DFT results

1. titanium monoaluminide (TiAl) [P-6m2], (11-20) surface plane, d_slab = 7.1 Å: r²SCAN (remark: doubtful: it includes the strain energy of another functional's geometry) surface energy σ 1.62 J m-2